Calculated properties

Formula & Space group & Theory & Remark & Result \\
\hline
β-NiUO4 & - & r²SCAN+U+rVV10 & - & smallest splitting between the lowest and next conduction bands near the conduction band minimum 0.00 eV; electron effective mass in the lightest direction 5.89 m_0; largest principal value of the conduction-band effective mass tensor 23.86 m_0; absolute CBM offset between spin channels 0.00 eV; energy separation to the next conduction band at the CBM 0.10 eV; smallest separation ΔE_min to the next band for near-edge hole states 0.02 eV \\
SrTeS3 & Pna2_1, #33 & r²SCAN+rVV10 & - & smallest splitting between the lowest and next conduction bands near the conduction band minimum 0.04 eV; electron effective mass in the lightest direction 0.50 m_0; largest principal value of the conduction-band effective mass tensor 2.01 m_0; absolute CBM offset between spin channels 0.00 eV; energy separation to the next conduction band at the CBM 0.12 eV; smallest separation ΔE_min to the next band for near-edge hole states 0.34 eV \\
CdZnSe2 & P-4m2 & r²SCAN+rVV10 & - & smallest splitting between the lowest and next conduction bands near the conduction band minimum 2.03 eV; electron effective mass in the lightest direction 0.11 m_0; largest principal value of the conduction-band effective mass tensor 0.12 m_0; absolute CBM offset between spin channels 0.00 eV; energy separation to the next conduction band at the CBM 2.12 eV; smallest separation ΔE_min to the next band for near-edge hole states 0.00 eV \\
MgCdZn2Se4 & I-42m, #121 & r²SCAN+rVV10 & - & smallest splitting between the lowest and next conduction bands near the conduction band minimum 1.45 eV; electron effective mass in the lightest direction 0.15 m_0; largest principal value of the conduction-band effective mass tensor 0.16 m_0; absolute CBM offset between spin channels 0.00 eV; energy separation to the next conduction band at the CBM 1.52 eV; smallest separation ΔE_min to the next band for near-edge hole states 0.00 eV \\
Be4TeO7 & F-43m, #216 & a calculation of effective masses (r²SCAN on HSE06's structure, without spin-orbit coupling) & or more & smallest splitting between the lowest and next conduction bands near the conduction band minimum 5.00 eV; energy separation to the next conduction band at the CBM 5.00 eV \\
CdAlSbS & R3m & r²SCAN+rVV10 & - & smallest splitting between the lowest and next conduction bands near the conduction band minimum 1.94 eV; electron effective mass in the lightest direction 0.14 m_0; largest principal value of the conduction-band effective mass tensor 0.21 m_0; absolute CBM offset between spin channels 0.00 eV; energy separation to the next conduction band at the CBM 2.02 eV; smallest separation ΔE_min to the next band for near-edge hole states 0.00 eV \\
Cu2MgSnSe4 & I-4, #82 & r²SCAN+rVV10 & - & smallest splitting between the lowest and next conduction bands near the conduction band minimum 1.51 eV; electron effective mass in the lightest direction 0.09 m_0; largest principal value of the conduction-band effective mass tensor 0.09 m_0; absolute CBM offset between spin channels 0.00 eV; energy separation to the next conduction band at the CBM 1.59 eV; smallest separation ΔE_min to the next band for near-edge hole states 0.00 eV \\